First-principles data

orthorhombic Ir3Rh3Pt2Al8 intermetallic in Fmm2, No. 42
functional: DFT-r2SCAN
remark: doubtful: the k-mesh, or the interpolation on it, may be too coarse
a: 6.475 Å
unit-cell parameter b: 8.203 Å
lattice constant c: 16.40 Å

SrMg2Zn2In2 in R-3m
functional: DFT-PBEsol
remark: without LO-TO splitting
top zone-centre optical mode: 215 cm⁻¹

ZrTi6Ge4 in R-3m, (0001) surface, 7.0 Å film
functional: r²SCAN+SOC
remark: doubtful: it includes the strain energy of another functional's geometry
surface energy: 1.85 J m⁻²

orthorhombic NbRu3Ni2Al4 intermetallic in Amm2, No. 38, (010) surface, 8.4 Å film
functional: optB86b-vdW
computed E_gap: 0.00 eV

cubic TiAuAl intermetallic in F-43m, No. 216, Ta-on-Ti substitution (Ta_{Ti}), 1 in 8
functional: PET-OMat-S+D3(BJ) (machine-learned potential)
energy of substitution: 1.22 eV

monoclinic RbAgS3 (rubidium silver sulfide) in C2/c, No. 15
functional: PET-OMat-S+D3(BJ) (machine-learned potential)
incompressibility: 20 GPa

Ti5Co3Al2 in P4/mmm, (110) surface, 8.1 Å film
functional: EAM (force field)
surface energy: 1.45 J m⁻²

monoclinic Pt6Ag5 intermetallic in C2/m, No. 12, (100) surface, 7.4 Å film
functional: DFT-PBEsol
density of electronic states g(E) within roughly 0.2 eV on either side of the Fermi level: 0.963 states/eV per atom

triclinic Y3Zn4Al7 intermetallic in P-1, No. 2, neutral Y on the Al site (Y_{Al}) (next to 5 Al, 2 Y and 3 Zn), 28-atom cell, from the pure elements
functional: PET-OMat-S (machine-learned potential)
formation energy E_f: 1.38 eV

monoclinic InAl2B2As5 in Cm, No. 8
functional: DFT-r2SCAN
a: 6.614 Å
unit-cell parameter b: 3.818 Å
lattice constant c: 16.19 Å

monoclinic Pt7Ag5 intermetallic in P2/m, No. 10, (100) surface, 5.9 Å film
functional: DFT-PBEsol
surface energy: 1.94 J m⁻²

hexagonal Ti2TaB6 (titanium tantalum boride) in P6/mmm, No. 191, P-on-B substitution (P_{B}), 1 in 18
functional: DFT-r2SCAN
a: 5.347 Å
lattice constant c: 3.265 Å
average distance from the dopant site to its 3 nearest neighbors: 1.908 Å
atomic volume change ΔΩ/Ω0: 3.035 %

rhombohedral Na3CrH6 (sodium chromium hydride) in R-3, No. 148, Mn-on-Cr substitution (Mn_{Cr}), 1 in 7
functional: MACE-MPA-0 (machine-learned potential)
energy of substitution: 0.01 eV

orthorhombic WMoRuNi intermetallic in Pmmm, No. 47, neutral W on the Ni site (W_{Ni}), 32-atom cell, from the pure elements
functional: PET-OMat-S (machine-learned potential)
formation energy E_f: 1.52 eV

rhombohedral V7W6 intermetallic in R-3m, No. 166, (10-11) surface, 12.6 Å film
functional: DFT-PBEsol
E_vac − EF: 4.35 eV

tetragonal Rb2TeCl6(101) surface in I4/m, No. 87, 5.9 Å film
functional: DFT-r2SCAN
conduction band minimum below the vacuum level: 3.32 eV

MgGa5 in C2/m
functional: DFT-PBEsol
remark: without LO-TO splitting
top zone-centre optical mode: 227 cm⁻¹

orthorhombic Y3SbO7 in Cmcm, No. 63, Sc-on-Y substitution (Sc_{Y}) (8-fold site), 1 in 12
functional: DFT-HSE06
a: 7.445 Å
unit-cell parameter b: 10.45 Å
lattice constant c: 7.388 Å
average distance from the dopant site to its 8 nearest neighbors: 2.459 Å
atomic volume change ΔΩ/Ω0: -0.487 %

cubic BaPdGe (barium palladium germanide) in P213, No. 198
functional: DFT-PBEsol
incompressibility: 64 GPa

tetragonal Y2PtNi3Si4 (yttrium platinum nickel silicide) in P-4m2, No. 115, Pb-on-Si substitution (Pb_{Si}) (site 1 of 3), 1 in 16
functional: DFT-r2SCAN
density of electronic states g(E) within roughly 0.4 eV on either side of the Fermi level: 0.455 states/eV per atom

D019 WIr3 in P63/mmc, (0001) surface, 4.4 Å film
functional: DFT-PBEsol
E_vac − EF: 5.32 eV

triclinic NiPd5Sn8 intermetallic in P1, No. 1
functional: DFT-PBEsol
ΔEf: -0.47 eV per atom

Pd2CuAs in Fm-3m, neutral Cu-on-As antisite, 32-atom cell, from the pure elements
functional: vdW-DF3-opt2
remark: doubtful
formation energy E_f: 0.05 eV

LuHOS in P21/m
functional: DFT-r2SCAN
ΔEf: -2.24 eV per atom

monoclinic RhNbO4 (rhodium niobium oxide) in P2/c, No. 13, (010) surface, 5.7 Å film
functional: DFT-r2SCAN
conduction band minimum below the vacuum level: 5.80 eV

monoclinic CoNiCu4 intermetallic in Cm, No. 8, (010) surface, 4.9 Å film
functional: DFT-PBEsol
average nearest-neighbour interatomic distance: 2.363 Å
slab thickness between the outermost nuclei: 3.611 Å
shortest interatomic distance d_min: 2.196 Å

monoclinic Sc2Te3 (scandium telluride) in C2/c, No. 15, (010) surface, 6.1 Å film
functional: DFT-PBEsol
surface energy: 0.45 J m⁻²

1T-TaS2, Ni-on-Ta substitution (Ni_{Ta}), 1 in 9
functional: r²SCAN+rVV10
energy of substitution: 2.31 eV

hexagonal Hf3Zr3AuSb2 (hafnium zirconium gold antimonide) in P-62m, No. 189, (10-10) surface, 6.7 Å film
functional: DFT-HSE06
E_vac − EF: 4.04 eV

monoclinic Pd2Au6Al intermetallic in C2/m, No. 12, (110) surface, 5.8 Å film
functional: HSE12s
computed E_gap: 0.00 eV

tetragonal AgAlTe2 (silver aluminum telluride) in I-42d, No. 122, Lu-on-Ag substitution (Lu_{Ag}), 1 in 10
functional: DFT-HSE06
remark: doubtful: the k-mesh, or the interpolation on it, may be too coarse
computed largest energy gap near the Fermi level: 1.801 eV
total magnetic moment per cell: 0.000 μ_B
maximum local spin moment: 0.000 μ_B
measured: undoped AgAlTe2 (chalcopyrite, I-42d): band gap 2.27 eV (300 K)

MgSbSe2I in C2/m, (010) surface, 4.0 Å film
functional: DFT-HSE06
IP: 6.57 eV